{"formula": "V_S–NH complex near the a-HfO₂/monolayer WS₂ interface", "case": "interface 1, 1.5 Å deep in the monolayer WS₂", "xc": "r2SCAN+rVV10", "remark": "one site in one model; the passivant doesn't stay bonded at the defect; this method missed its lab check", "O-H bond length, charge state 0 [angstrom]": 0.994, "harmonic O-H stretch wavenumber, charge state 0 [cm⁻¹]": 3138, "harmonic O–D stretching frequency, charge state 0 [cm⁻¹]": 2284}
{"formula": "a Si dangling bond (backed by two Si and one O) with added OH near the interface of HfO2/SiO2 on Si(001)", "case": "0.5 Å into the Si from interface 4, the lower (001) face of Si against SiO2", "xc": "r²SCAN", "remark": "one site in one model; this method missed its lab check", "O-H bond length, charge state 0 [angstrom]": 0.967, "harmonic O-H stretch wavenumber, charge state 0 [cm⁻¹]": 3699, "O-H stretching-mode wavenumber including anharmonicity, charge state 0 [cm⁻¹]": 3491, "harmonic O–D stretching frequency, charge state 0 [cm⁻¹]": 2693, "ν_anh(O-D), charge 0 [cm⁻¹]": 2583}